| formula | space group | case | theory | remark | result |
|---|---|---|---|---|---|
| rutile TiO2 with 1 B for Ti and 1 Ta for Ti in 16 formula units | - | lowest arrangement found, stress-free, space group P1, the ideal rutile cell's axes a ≤ b | PBEsol | not checked against measurements; the rutile cell can't hold a distortion that may lower it; undoped rutile TiO2 comes out much too soft; includes local shifts around the defects | avg. Ti polar shift ∥ a 0.004 angstrom; average polar shift of Ti in the b direction 0.016 angstrom; average c-axis polar displacement of titanium atoms 0.013 angstrom |
| AlN(10-10) (clean surface) | - | O atom (bonded to N, and to Al of the surface) of intact adsorbed N2O, θ = 1.08 nm⁻² | PBEsol ΔSCF on r2SCAN+rVV10 geometries | its lab check passed, but had no case like this | O 1s BE (vs. E<sub>vac</sub> of the adsorbate-free surface, one-point calibration to experiment) 536.62 eV |
| pristine Pt(111) | - | surface Pt atom (bonded to 9 Pt, and to Hf of the adsorbate; 0.1 Å above the adsorbate-free surface's top heavy atom; one of 2 alike) beside the adsorbed product of the step Hf(NMe2)4 → Hf(NMe2)3* + NMe2*, θ = 0.94 nm⁻² | r2SCAN+rVV10 | the program warned about the relaxation's electronic state; the product may have lower forms | minimum bond distance r<sub>min</sub>(Pt–Pt) 2.74 angstrom; maximum bond distance r<sub>max</sub>(Pt–Pt) 2.86 angstrom; d(Pt–Hf_ads) 2.80 angstrom |
| H transfer from adsorbed N<sub>2</sub>H<sub>4</sub> to the surface, leaving adsorbed NH<sub>2</sub>NH, on Ru(0001) already bearing 1.9 MeCp ligands per square nanometer | - | in-plane cell area 1.59 nm² | harmonic transition-state theory on RPBE//rev-vdW-DF2 | any barrier to entering the layer is left out | log10 of the unblocked reaction probability per gas-surface encounter at 300 °C (no blocking by the layer) -7.2 |
| 4H-carborundum | - | Al–C complex (Al<sub>Si</sub>–C<sub>i</sub>), 4H polytype, charge +3, Cs symmetry, atom: the defect's C, with 2 C and 1 Al as neighbours | r²SCAN | further local modes may be missing | on-site force constant along the stiffest axis (all other atoms fixed) 84.0 eV/Å²; second-largest eigenvalue of the single-atom Hessian (all other atoms frozen) 14.7 eV/Å²; self-force constant along the softest principal axis with the rest of the lattice frozen 10.0 eV/Å² |
| aluminium | No. 225 | self-supporting film (orientation (111), thickness 1.84 nm), at 300 K, for charge transport in the [10-1] direction in a slab of 8 atomic planes | r²SCAN | not checked against measurements | ballistic conductance per unit cross-sectional area 1.19 ×10¹⁵ S/m²; conductivity relative to bulk at the same constant relaxation time 0.714 |
| zirconium disilicide | No. 63 | self-supporting film (orientation (010), thickness 2.48 nm), 16-atomic-layer slab, both surfaces Si-terminated, unrelaxed spacing of 2.14 Å to the subsurface Zr layer, T = 300 K, transport along [001] | RPBE on rescaled r2SCAN geometries | not checked against measurements | ballistic conductance per unit width at E − E<sub>F</sub> = -0.2 eV 15.6 G₀/nm; ballistic conductance per unit width at E − E<sub>F</sub> = -0.1 eV 15.3 G₀/nm; ballistic conductance per unit width at E − E<sub>F</sub> = +0.1 eV 13.5 G₀/nm; ballistic conductance per unit width at E − E<sub>F</sub> = +0.2 eV 13.2 G₀/nm |
| amorphous 3:1:1 indium-gallium-zinc oxide | - | O atom (bonded to 2 In and 1 Zn at 1.88 to 2.13 Å), undefected host, quenched structure no. 8 | r²SCAN | such values missed their lab check; a learned potential made the glass | ¹⁷O C_Q 4.43 MHz; quadrupolar asymmetry 0.23 |
| In-Zn-O in the amorphous phase (In:Zn at. ratio 2:1) | - | O atom (bonded to 3 In; 3.64 Å from the defect) at an O vacancy holding one H (charge +1; as H on metal; the missing O was bonded to 3 In; nearest metals In at 2.0 Å, In at 2.3 Å, In at 3.4 Å, In at 3.6 Å and In at 3.8 Å) | HSE06 on r2SCAN geometries | such values missed their lab check; a learned potential made the glass | ¹⁷O C_Q 5.35 MHz |
| ordered Ga<sub>0.875</sub>Al<sub>0.125</sub>As | No. 216 | interstitial Zn, ordered alloy | HSE06 | a lower state may be missing; a charge may not be stable; this method missed its lab check on levels | ZPL (h⁺ capture at q = +1) 1.07 eV; relaxation energy E<sub>rel</sub> (hole capture, initial charge +1) 0.52 eV; peak emission energy E<sub>em</sub> for hole capture at charge +1 (if radiative) 0.55 eV; 300 K emission peak width (FWHM) for capture of a VBM hole by the +1 charge state 0.39 eV |
| vitreous MgAl<sub>2</sub>O<sub>4</sub> | - | reaction Mg-O + HF → Mg-F + H-O of one molecule with one Mg-O bond, for the bond with the lowest-energy transition state found | r2SCAN on r2SCAN+rVV10 geometries | barely checked against measurements; a learned potential made the glass; probably about 0.2 eV too low, to judge by coupled cluster on molecules; the search is unsure in glasses with a metal; the molecule may have easier ways to react; the attacked bond doesn't fully break; includes the molecule's move from another atom, where it may react more easily | energy barrier relative to the most stable pre-reaction complex at the bond 0.12 eV |
| gas-phase silylation Ir(acac)3 + SiH4 → Ir(SiH3)(acac)2 + Hacac | - | Hacac: acetylacetone (enol), acac: acetylacetonate | r2SCAN-D4//ωB97X-D3(BJ) | not checked against measurements | enthalpy of reaction at 298 K 14.2 kJ mol⁻¹ |
| PtAl | No. 198 | self-supporting film (orientation (100), thickness 0.73 nm), 6 atomic layers, both surfaces ending in Al/Pt, truncated 0.92 Å above the next Al/Pt layer, ordered top-side F adsorbate layer, 4.2 × 10¹⁴ atoms/cm² | r²SCAN | - | relaxed d_1,2 (top layer = 1) 0.839 angstrom; relaxed d_2,3 (top layer = 1) 1.576 angstrom; relaxed d_3,4 (top layer = 1) 0.847 angstrom |
| bare Ir(111) surface | - | band of the symmetric C-H stretch of CH3 bonded to Ir (one mode per cell) at the reacting site after the step Pt(MeCp)Me3 → Pt(MeCp)Me2* + Me*, in-plane cell area of 1.0 nm² | r2SCAN+rVV10 | other bonds also changed, which the equation doesn't show; the product may have lower forms | ⟨d⟩ of the stretching bonds 1.093 angstrom; Cartesian IFC between the bonded atoms in the bond direction 29.9 eV/Å² |
| In-Ga-O in the amorphous phase (In:Ga at. ratio 1:5) | - | Ga atom (neighbours O at 1.81, 1.83, 1.83 and 1.88 Å; nearest metal Ga at 2.99 Å; 2.67 Å from the defect) at interstitial H (charge +1; as a hydroxyl; nearest metals Ga at 2.4 Å, Ga at 2.5 Å, Ga at 2.7 Å, Ga at 2.7 Å and In at 3.5 Å) | HSE06 ΔSCF on r2SCAN geometries | not checked against measurements; a learned potential made the glass; includes a lasting rearrangement of the glass; without the cell's charged background, about 0.2 eV higher per unit of positive charge | ΔE<sub>B</sub>(Ga 2p) with respect to the pristine-film Ga average -0.13 eV |
| Ga-Zn-O in the amorphous phase (Ga:Zn at. ratio 1:5) | - | O atom (bonded to 1 Ga and 3 Zn; 3.93 Å from the defect) at an O vacancy holding one H (charge -1; as H on metal; the missing O was bonded to 1 Ga and 3 Zn; nearest metals Ga at 1.6 Å, Zn at 1.7 Å, Zn at 2.1 Å, Zn at 2.2 Å and Zn at 3.0 Å) | LAK on r2SCAN geometries | such values missed their lab check; a learned potential made the glass; it may ionize in a larger cell; metals trap two of the electrons, and in HSE06 such forms are almost never as stable as charge +1 | ¹⁷O C_Q -3.50 MHz |
| shorted FeCAP made of (111)-oriented Pca21 ZrO<sub>2</sub> and Co(0001) electrodes | - | 6 cation planes thick, hcp Co strained to fit the film, abrupt single-domain model, polarization counted from cubic fluorite, at the interface that the polarization points toward | r2SCAN+rVV10 | not checked against measurements; an electrode reconstructed | density of atomic contacts across the interface between film-side O and electrode-side Co 10.9 per nm²; shortest distance from a film oxygen atom to an electrode cobalt atom 2.02 angstrom; mean contact distance d(O_film–Co_electrode) 2.07 angstrom; density of atomic contacts across the interface between film-side Zr and electrode-side Co 35.0 per nm²; shortest distance from a film zirconium atom to an electrode cobalt atom 2.79 angstrom; mean contact distance d(Zr_film–Co_electrode) 3.17 angstrom |
| TiSi | Pnma | randomly placed Ti atoms on Si sites, 3.1 per 100 lattice sites, or 6% of the Si sites, begun with parallel moments | PBEsol | relaxed without spin | density of states at the Fermi level 0.53 states/(eV atom) |
| the reaction Ru(CH3C(O)CC(CH3)O)(acac)* → Ru(acac)* + CH3C(O)CC(CH3)O* on Al-terminated RuAl(100) | - | acac: acetylacetonate | RPBE//rev-vdW-DF2 | - | E<sub>a</sub> from the adsorbed reactant 0.95 eV |
| AlH(CH<sub>3</sub>)<sub>2</sub>* → Al(CH<sub>3</sub>)<sub>2</sub>* + H*, Al/Ni-terminated NiAl(110), 2.4 acac nm⁻² precoverage | - | 1.64 nm² cell, acac: acetylacetonate | optB88-vdW//rev-vdW-DF2 | the same calculation in rev-vdW-DF2 missed its lab check on clean surfaces' barriers; an adsorbed state may be short-lived | E<sub>a</sub> from the adsorbed reactant 0.04 eV |
| InAl3P4 | P-43m | Pd on Al's site, an ordered alloy, in the growth that favours it most, with chemical potentials relative to the elements of -0.79 eV for Pd and -1.14 eV for Al | r2SCAN with HSE06 band edges | an unsure finite-size correction; not checked against measurements | energy of formation for net charge -3 with the electron chemical potential at the VBM 7.99 eV |
| vitreous Al<sub>3</sub>O<sub>3</sub>N | - | reaction Al-N + H2 → Al-H + H-N of one molecule with one Al-N bond, lowest-lying among such bonds considered | PBE0-D3(BJ) on r2SCAN+rVV10 geometries | barely checked against measurements; a learned potential made the glass; probably about 0.2 eV too low, to judge by coupled cluster on molecules; the search is unsure in glasses with a metal | transition-state energy relative to the gas-phase molecule and pristine glass 1.14 eV |
| Pca2₁ ZrO<sub>2</sub> with an uncompensated oxygen-vacancy concentration of 3.12% of the O sublattice | - | (111) film at +2% biaxial strain (Zr<sub>32</sub>O<sub>62</sub> cell), homogeneous reversal with exchange of polar and spacer layer roles | r²SCAN | not checked against measurements | activation barrier for ferroelectric switching 29.3 meV per formula unit; end-point energy difference of the switching path (final minus initial) at fixed dopant arrangement 14.4 meV per formula unit; P<sub>sp</sub> (half the switching charge along c) 46.0 μC/cm2 |
| clean monoclinic HfO<sub>2</sub>(-111) surface | - | surface Hf atom (bonded to 6 O, and to C of the adsorbate; 0.7 Å below the adsorbate-free surface's top heavy atom) beside the adsorbed product of the step GaEt3 → GaEt2* + Et*, θ = 0.76 nm⁻² | HSE06 ΔSCF on r2SCAN+rVV10 geometries | its lab check passed, but had no case like this; its calibration, in a metal, may not carry over; the product may have lower forms; less sure for a transition metal in a compound | Hf 4f7/2 BE (vs. E<sub>vac</sub> of the adsorbate-free surface, one-point calibration to experiment) 21.04 eV |